DFT results

When one Ne atom in compacted SiO2 glass (at one cell's bottleneck, in a ring of 10 Si and 10 O atoms, centred 1.84 Å from the nearest atom of the undisturbed glass, closest contact Ne to O 2.28 Å) is calculated with transition-state theory on r2SCAN+rVV10 (remark: not checked against measurements; the glass is a bond-switching model; uncertain by an order of magnitude or more; a real film may be far more permeable), the log10 of that cell's dilute-gas permeability in mol/(m s Pa) at 25 °C is -27.2, the log10 of that cell's dilute-gas permeability in mol/(m s Pa) at 200 °C is -22.3, the log10 of that cell's dilute-gas permeability in mol/(m s Pa) at 400 °C is -19.8 and the log10 of that cell's dilute-gas permeability in mol/(m s Pa) at 900 °C is -17.2.